Simulation summary

Crystal & Symmetry & System & Functional & Remark & ΔE_sub [eV] \\
\hline
Mg3CuAl3Ge2 & P31m & Bi substituting for Ge, 1 in 6 & DFT (PBEsol) & - & 0.92 \\
tetragonal perovskite SRO & I4/mcm & Ge-for-O substitution (6-fold site), 1-in-24 replacement & SevenNet-l3i5 (machine-learned potential) & - & 5.84 \\
bismuth oxytelluride (Bi2O2Te) & I4/mmm & Be-for-Bi substitution, 1-in-10 replacement & SCAN+rVV10 & doubtful: it includes the strain energy of another functional's geometry & -1.41 \\
Cs2PtF6 & Fm-3m & Cu substituting for Pt, 1 in 4 & DFT (PBEsol) & - & 1.55 \\
AuCaSrN & P2_1/m & Ba-for-Ca substitution, 1-in-8 replacement & MACE-MPA-0 (machine-learned potential) & - & 1.19 \\
GaIn2Ag3Se6 & C2 & Pb-for-In substitution (site 1 of 3), 1-in-4 replacement & PET-OMat-S (machine-learned potential) & - & 0.95 \\
La4GeTe3 & Cmmm & Al-for-Ge substitution, 1-in-4 replacement & rev-vdW-DF2 & - & 1.63 \\
La2PoH4 & R-3m & I substituting for Po, 1 in 4 & hybrid DFT (HSE06) & - & 0.47 \\
Hf2MnCo3 & R-3m & Ru substituting for Co, 1 in 12 & hybrid DFT (HSE06) & doubtful: it includes the strain energy of another functional's geometry & -0.79 \\
ZnCd5S6 & R3 & I-for-S substitution (site 4 of 4), 1-in-12 replacement & MACE-MPA-0 (machine-learned potential) & - & 0.77 \\
In3TiMg2S8 & R-3m & Al-for-Mg substitution, 1-in-4 replacement & DFT (r2SCAN) & doubtful: it includes the strain energy of another functional's geometry & 1.31 \\
ordered AgGaSe1.5Te0.5 & C2 & Sn-for-Ga substitution, 1-in-8 replacement & DFT (PBEsol) & - & 1.10 \\
tin(II) oxalate (SnC2O4) & C2/c & B-for-C substitution, 1-in-12 replacement & DFT (r2SCAN) & doubtful: it includes the strain energy of another functional's geometry & -0.71 \\
ScY2La3Te6 & P-1 & I-for-Te substitution (next to 3 La, 1 Sc and 2 Y), 1-in-18 replacement & DFT (PBEsol) & - & 0.89 \\
AgMg3Ba4 & P4/mmm & Pb-for-Mg substitution (14-fold site), 1-in-12 replacement & DFT-LDA & doubtful: it includes the strain energy of another functional's geometry & -1.44 \\
NiVNb & Amm2 & Zr-for-vanadium substitution (site 1 of 3), 1-in-12 replacement & BEEF-vdW & doubtful: it includes the strain energy of another functional's geometry & 1.44 \\
Au3LiNa2 & P6_3/mmc & Ag-for-Na substitution, 1-in-12 replacement & optB88-vdW & doubtful: it includes the strain energy of another functional's geometry & 0.73 \\
VIr3 & Pm-3m & Pt substituting for V, 1 in 8 & SOGGA & - & 2.49 \\
Rh2O3(II)-type Fe2O3 & Pbcn & Si substituting for O (site 1 of 2), 1 in 24 & DFT (r2SCAN) & doubtful & -0.56 \\
CuSr2O2ClBr & I4mm & La-for-Sr substitution (site 1 of 2), 1-in-10 replacement & SCAN+rVV10 & doubtful: it includes the strain energy of another functional's geometry & -1.71 \\
TaMoRu3Pt3 & P-6m2 & Ni substituting for Ru, 1 in 9 & DFT (PBEsol) & - & 0.01 \\
SnNi6Y12 & Im-3 & Ag-for-Ni substitution, 1-in-12 replacement & DFT (r2SCAN) & - & 0.49 \\
HgCd2S3 & Cm & Cl-for-S substitution (site 2 of 6), 1-in-18 replacement & DFT-LDA & doubtful: it includes the strain energy of another functional's geometry & 0.38 \\
NbIr & Pmma & Ga substituting for Ir (site 1 of 2), 1 in 12 & AM05 & doubtful: it includes the strain energy of another functional's geometry & 0.40 \\
lanthanum cuprate (La2CuO4) & Cmce & Ga-for-Cu substitution, 1-in-4 replacement & PET-OMat-S (machine-learned potential) & - & -2.07 \\
Ta5C2N3 & Cm & Nb-for-Ta substitution (site 5 of 5), 1-in-15 replacement & PET-OMat-S (machine-learned potential) & - & 0.14 \\
ordered Mg0.5Hg0.5Te & Pmn2_1 & Cd-for-Hg substitution, 1-in-8 replacement & hybrid DFT (HSE06) & - & -0.63 \\
In8PAs3Sb4 & Cm & Te substituting for Sb (site 2 of 4), 1 in 12 & r²SCAN+D3(BJ) & doubtful: it includes the strain energy of another functional's geometry & -0.09 \\
Ti5Pt3 & P-4m2 & Cu substituting for Pt (12-fold site), 1 in 12 & r²SCAN+rVV10 & - & 2.22 \\
BaW4O12 & Im-3m & Sn substituting for W, 1 in 8 & DFT (r2SCAN) & doubtful & 2.47 \\
U2Co2Al & P4/mbm & Fe substituting for Co, 1 in 12 & DFT-LDA & doubtful: it includes the strain energy of another functional's geometry & -0.14 \\
Ga6ScMg & P4/mmm & Pb-for-Ga substitution (site 1 of 2), 1-in-24 replacement & r²SCAN+SOC & doubtful: it includes the strain energy of another functional's geometry & 0.79 \\